Computed values

When Cu10Hg4AlGa in Cmmm, #65 is calculated with DFT (PBEsol) (remark: doubtful: the cell and its end members may not have kept one structure), the mixing energy relative to Cu5Hg2Al and Cu5Hg2Ga in the I4/mmm structure is 0.114 meV atom⁻¹.